Calculated properties

CH3C(O)2CHC(CH)O adsorbed on Ru(10-15) was studied in RPBE//rev-vdW-DF2 (remark: the same calculation in rev-vdW-DF2 missed its lab check), where its formation energy E_f with respect to gaseous CH4, H2O and H2 equals 7.14 eV.

Within r2SCAN+rVV10//rev-vdW-DF2, CH2CH2OH/Rh(111) (remark: the same calculation in rev-vdW-DF2 missed its lab check; the slab's lower magnetic state isn't used) is found to have a formation energy E_f with respect to gaseous CH4, H2O and H2 of 1.38 eV.

one excess H2O in molecular or dissociated (2 OH) form in a-InGaZnO4 generated by melt quenching at 270 K/ps (at a site beside a void where it rests at charge 0 as two hydroxyls, with O bonded to Ga at 1.85 Å, In at 2.09 Å, and O bonded to Zn at 1.96 Å, Zn at 2.01 Å, Zn at 2.15 Å, Fermi level at the conduction band minimum, against water vapour) was studied in r2SCAN (remark: a learned potential made the glass; not checked against measurements, and a related check on crystals missed; without dispersion; one site in one model), where its E^f (q = 0) equals -2.05 eV.

Within PBEsol, the Mo atom adsorbed on the (310) surface of bcc Mo (in a larger cell of 156 sites, ideal cut) (remark: not checked against measurements) is found to have an E_form vs. bulk of 0.31 eV.